At the PET-OMAD-S (machine-learned potential) level, Cs2Sr2PAs [P4mm] (-2.25% biaxial strain in the (001) plane) shows a strain energy per atom of 4.203 meV atom⁻¹ and a mean in-plane normal stress in the tension-positive convention of -0.793 GPa. At the PET-OMat-S (machine-learned potential) level, Mn2RuAuSb2 [P-4m2] (+1% uniaxial strain along [110]) shows a strain energy per atom of 0.416 meV atom⁻¹ and an axial stress under uniaxial loading (tensile positive) of 0.662 GPa. According to r²SCAN, Al2B3P4As [R3m] (-1% biaxial strain in the (0001) plane) has a strain energy per atom of 2.666 meV atom⁻¹ and a mean in-plane normal stress in the tension-positive convention of -2.730 GPa. According to PET-OMAD-S (machine-learned potential), InGaBi2 [I-42d] (+1.2% biaxial strain in the (001) plane) has a strain energy per atom of 1.286 meV atom⁻¹ and a mean in-plane normal stress in the tension-positive convention of 0.502 GPa. According to MACE-MPA-0 (machine-learned potential), ZrCaLi2As4 [P4mm] ((110) plane strained biaxially by +1.5%, remaining dimensions unchanged) has a strain energy per atom of 3.512 meV atom⁻¹ and a mean in-plane normal stress in the tension-positive convention of 1.863 GPa. At the Tersoff (force field) level, GeSi5 [P-3m1] (uniaxially strained by +1% along [0001]) shows a strain energy per atom of 1.038 meV atom⁻¹ and an axial stress under uniaxial loading (tensile positive) of 1.628 GPa. According to MACE-MPA-0 (machine-learned potential), Sn2Si4C3Ge3 [Pmm2] (+2% biaxial strain in the (010) plane) has a strain energy per atom of 6.914 meV atom⁻¹ and a mean in-plane normal stress in the tension-positive convention of 3.113 GPa. At the SevenNet-l3i5 (machine-learned potential) level, Y4AuAsSe2 [P2/m] (+1.6% uniaxial strain along [010]) shows a strain energy per atom of 0.941 meV atom⁻¹ and an axial stress under uniaxial loading (tensile positive) of 0.749 GPa. At the MACE-MPA-0 (machine-learned potential) level, NiPd2Si4 [C2/m] (uniaxially strained by +1.6% along [100]) shows a strain energy per atom of 0.804 meV atom⁻¹ and an axial stress under uniaxial loading (tensile positive) of 1.075 GPa. At the r²SCAN level, TiAu4 [I4/m] (-1% biaxial strain in the (001) plane) shows a strain energy per atom of 1.196 meV atom⁻¹ and a mean in-plane normal stress in the tension-positive convention of -1.025 GPa. According to rev-vdW-DF2, RuO4 [C2/c] (under biaxial strain of +2% in the (001) plane) has a strain energy per atom of 0.210 meV atom⁻¹ and a mean in-plane normal stress in the tension-positive convention of 0.441 GPa. At the MACE-MPA-0 (machine-learned potential) level, HfTa2VC3 [R3m] (-1% biaxial strain in the (0001) plane) shows a strain energy per atom of 4.110 meV atom⁻¹ and a mean in-plane normal stress in the tension-positive convention of -5.540 GPa. According to r²SCAN, La4NiO8 [Cmmm] (+3% shear strain between [010] and [001]) has a strain energy per atom of -2.395 meV atom⁻¹ and a shear stress component of 2.130 GPa. According to r²SCAN, Co2USi2 [Fmmm] ((001) plane strained biaxially by +3%, remaining dimensions unchanged) (remark: doubtful) has a strain energy per atom of 27.30 meV atom⁻¹ and a mean in-plane normal stress in the tension-positive convention of 9.189 GPa. According to rev-vdW-DF2, HfSn4Se10 [P-3m1] (-1.5% uniaxial strain along [1-100]) has a strain energy per atom of 1.742 meV atom⁻¹ and an axial stress under uniaxial loading (tensile positive) of -1.407 GPa. At the rigid-ion Morse (force field) level, TiSn3O8 [Immm] (-2% biaxial strain in the (001) plane) shows a strain energy per atom of 16.32 meV atom⁻¹ and a mean in-plane normal stress in the tension-positive convention of -11.79 GPa. According to GGA-PBEsol, KCNS [Pbcm] (+1% uniaxial strain along [100]) has a strain energy per atom of 0.091 meV atom⁻¹ and an axial stress under uniaxial loading (tensile positive) of 0.210 GPa. According to r²SCAN, Sr2SiGeH12 [R-3m] (+2.4% biaxial strain in the (0001) plane, other dimensions held) has a strain energy per atom of 2.783 meV atom⁻¹ and a mean in-plane normal stress in the tension-positive convention of 2.047 GPa. At the PET-OMAD-S+D3(BJ) (machine-learned potential) level, SnGe3O8 [C2/m] (under uniaxial strain of +2% in the [100] direction, other dimensions fixed) shows a strain energy per atom of 3.235 meV atom⁻¹ and an axial stress under uniaxial loading (tensile positive) of 5.114 GPa. According to rigid-ion Morse (force field), MgZn3O4 [Pm] (+1.5% uniaxial strain along [001]) has a strain energy per atom of 0.796 meV atom⁻¹ and an axial stress under uniaxial loading (tensile positive) of 1.464 GPa. At the r²SCAN+rVV10 level, COS [R3m] (under biaxial strain of -1% in the (10-10) plane) shows a strain energy per atom of 0.721 meV atom⁻¹ and a mean in-plane normal stress in the tension-positive convention of -0.300 GPa. According to GGA-PBEsol, rhombohedral AlBiO3 (uniaxially strained by -1.2% along [11-20]) has a strain energy per atom of 1.239 meV atom⁻¹ and an axial stress under uniaxial loading (tensile positive) of -2.793 GPa. At the GGA-PBEsol level, Be2Cd3Se4Te [R3m] (uniaxially strained by +3% along [0001]) shows a strain energy per atom of 5.949 meV atom⁻¹ and an axial stress under uniaxial loading (tensile positive) of 2.655 GPa. At the PET-OMAD-S (machine-learned potential) level, BaIrO2 [Cmcm] (+2% biaxial strain in the (010) plane) shows a strain energy per atom of 6.021 meV atom⁻¹ and a mean in-plane normal stress in the tension-positive convention of 2.701 GPa. At the GGA-PBEsol level, SnNi2Co2U [Imm2] (under biaxial strain of +3.6% in the (100) plane) shows a strain energy per atom of 26.08 meV atom⁻¹ and a mean in-plane normal stress in the tension-positive convention of 8.296 GPa. According to r²SCAN, zircon VLuO4 (uniaxially strained by +1% along [110]) has a strain energy per atom of 0.311 meV atom⁻¹ and an axial stress under uniaxial loading (tensile positive) of 0.786 GPa. According to rev-vdW-DF2, HfCl4 [P2/c] (-2% biaxial strain in the (001) plane) has a strain energy per atom of 2.322 meV atom⁻¹ and a mean in-plane normal stress in the tension-positive convention of -0.583 GPa. According to r²SCAN, Ga2In2AsSb3 [R-3m] (uniaxially strained by -2.25% along [0001]) has a strain energy per atom of 1.628 meV atom⁻¹ and an axial stress under uniaxial loading (tensile positive) of -0.788 GPa. At the PET-MAD-S 1.6+D3(BJ) (machine-learned potential) level, PbHg3SSe3 [P3m1] (-3% biaxial strain in the (0001) plane) shows a strain energy per atom of 11.75 meV atom⁻¹ and a mean in-plane normal stress in the tension-positive convention of -2.072 GPa. At the r²SCAN level, HgCd4S4Te [Cm] (under biaxial strain of -1.6% in the (001) plane) shows a strain energy per atom of 2.811 meV atom⁻¹ and a mean in-plane normal stress in the tension-positive convention of -0.956 GPa. At the GAM level, TaZr5Ge4 [P4/m] (under biaxial strain of +2% in the (001) plane) shows a strain energy per atom of 10.94 meV atom⁻¹ and a mean in-plane normal stress in the tension-positive convention of 4.629 GPa. At the Stillinger-Weber (force field) level, ZnHg4Se4Te [Imm2] (under biaxial strain of -1% in the (001) plane) shows a strain energy per atom of 1.094 meV atom⁻¹ and a mean in-plane normal stress in the tension-positive convention of -0.625 GPa.